{"compound": "MgZn₄Te₅", "space_group": "P3m1", "system": "Heᵢ", "method": "r²SCAN+rVV10", "Eb of one added He atom [eV]": -0.32, "volume change on inserting one He atom [Å^3]": 3.3, "net cell magnetic moment change ΔM for one added He atom [μB]": 0.00}